At the HSE06 level, GaAlNp in P3m1 (remark: doubtful: it includes the strain energy of another functional's geometry) shows a relative energy taking the P6/mmm atomic ordering with 20% unlike-species pairs as zero of -2.659 meV/atom.